Within DFT (r2SCAN), TiNiPd2 in P4/mmm, no. 123 is found to have a total magnetic moment per atom of 0.00 μB/atom. Tl2HgSb2Te5 in P3m1, no. 156 was studied in r2SCAN+rVV10, where its total magnetic moment per atom equals 0.00 μB/atom. Within DFT (r2SCAN), CaNi3Pt2 in P6/mmm, no. 191 is found to have a total magnetic moment per atom of 0.40 μB/atom. Within r2SCAN+rVV10, iodine pentafluoride in I4, no. 79 is found to have a total magnetic moment per atom of 0.00 μB/atom.